First-principles data

formula  space group  functional  result
Sc6SbO12  R-3  r2SCAN  Fermi-level density of states g(E_F) in the presence of SOC 0.41 per eV per atom
Ba₂Cu₃Au  Fmmm  r2SCAN  Fermi-level density of states g(E_F) in the presence of SOC 0.39 per eV per atom
HfV4B2  Cmmm  r2SCAN  Fermi-level density of states g(E_F) in the presence of SOC 0.50 per eV per atom; cohesive energy per atom with spin-orbit coupling (SOC) 5.76 eV/atom
CeAg₂SnBr₈  P2/m  r2SCAN+rVV10  Fermi-level density of states g(E_F) in the presence of SOC 0.66 per eV per atom
RbPtNpS₃  Cmcm  r2SCAN+rVV10  Fermi-level density of states g(E_F) in the presence of SOC 0.39 per eV per atom
Ta₂Nb₅Co₆  R3̄m  r2SCAN  Fermi-level density of states g(E_F) in the presence of SOC 0.90 per eV per atom; cohesive energy per atom with spin-orbit coupling (SOC) 5.84 eV/atom
YPdAuZn  R3m  r2SCAN  Fermi-level density of states g(E_F) in the presence of SOC 0.48 per eV per atom
K₄NpF₁₀  I4/m  r2SCAN  Fermi-level density of states g(E_F) in the presence of SOC 0.49 per eV per atom
V₆AuAl  Pm3̄  r2SCAN  Fermi-level density of states g(E_F) in the presence of SOC 1.20 per eV per atom
ScZn₂Sn₂  Cmcm  r2SCAN  Fermi-level density of states g(E_F) in the presence of SOC 0.26 per eV per atom
Hf₂CoCuSn₂  P3m1  r2SCAN  Fermi-level density of states g(E_F) in the presence of SOC 0.12 per eV per atom
Ca₃Pd₄Sn₄  Immm  r2SCAN  Fermi-level density of states g(E_F) in the presence of SOC 0.48 per eV per atom
Tl2AlCr2Te6  C2/m  r2SCAN+rVV10  Fermi-level density of states g(E_F) in the presence of SOC 0.28 per eV per atom
GaGeSb  P3̄m1  r2SCAN+rVV10  Fermi-level density of states g(E_F) in the presence of SOC 0.05 per eV per atom
NaRhUSe₃  Cmcm  r2SCAN  Fermi-level density of states g(E_F) in the presence of SOC 0.46 per eV per atom
Ti10Sn7  P-31m  r2SCAN  Fermi-level density of states g(E_F) in the presence of SOC 0.62 per eV per atom
Pd₂Au₃Al₂  C2/m  r2SCAN  Fermi-level density of states g(E_F) in the presence of SOC 0.26 per eV per atom
Zr₅Ru₄Ir  P4/mmm  r2SCAN  Fermi-level density of states g(E_F) in the presence of SOC 0.34 per eV per atom; cohesive energy per atom with spin-orbit coupling (SOC) 6.62 eV/atom
SrCdSn  P6₃mc  r2SCAN  Fermi-level density of states g(E_F) in the presence of SOC 0.06 per eV per atom
YSc₂Au  Cmcm  r2SCAN  Fermi-level density of states g(E_F) in the presence of SOC 0.86 per eV per atom
CaYSn2  Pmc21  r2SCAN  Fermi-level density of states g(E_F) in the presence of SOC 0.64 per eV per atom
LiBa₂Ag₃Sb₄  P4̄m2  r2SCAN+rVV10  Fermi-level density of states g(E_F) in the presence of SOC 0.31 per eV per atom
Y₃MgIr₂PdZn₂  Amm2  r2SCAN  Fermi-level density of states g(E_F) in the presence of SOC 0.60 per eV per atom
In₄Sb₃Se  I4̄2m  r2SCAN+rVV10  Fermi-level density of states g(E_F) in the presence of SOC 0.26 per eV per atom
Pd₃Sn₂P  Cmc2₁  r2SCAN  Fermi-level density of states g(E_F) in the presence of SOC 0.30 per eV per atom
La₂CePuN₄  P2/m  r2SCAN  Fermi-level density of states g(E_F) in the presence of SOC 0.59 per eV per atom
NiSc₃I₃  P2₁/m  r2SCAN+rVV10  Fermi-level density of states g(E_F) in the presence of SOC 0.35 per eV per atom
W₂CrAl  Immm  r2SCAN  Fermi-level density of states g(E_F) in the presence of SOC 0.25 per eV per atom; cohesive energy per atom with spin-orbit coupling (SOC) 5.57 eV/atom
ordered SrIr₂Sn₁.₅Ge₀.₅  P4̄m2  r2SCAN  Fermi-level density of states g(E_F) in the presence of SOC 0.47 per eV per atom
YRhAu2  I-4m2  r2SCAN  Fermi-level density of states g(E_F) in the presence of SOC 0.37 per eV per atom
Cu2NiTe3  P21/m  r2SCAN+rVV10  Fermi-level density of states g(E_F) in the presence of SOC 0.64 per eV per atom
CsGdAuTe3  Cmcm  r2SCAN+rVV10  Fermi-level density of states g(E_F) in the presence of SOC 0.45 per eV per atom